Calculated properties

Q: What does DD-PBE0 on HSE06 geometries give for Ga on As's site next to N on As's site in zinc-blende GaAs [F-43m] (charge +1, spin 1/2, about C1 symmetry, nucleus: As with 4 Ga at 2.44 to 2.54 Å, 3.83 Å from the atom with the most spin) (remark: the isotropic part lacks core polarization)?
A: The A_iso(⁷⁵As) is 39.9 MHz and the b(⁷⁵As) (anisotropic hf term, A∥ = a + 2b) is 20.3 MHz.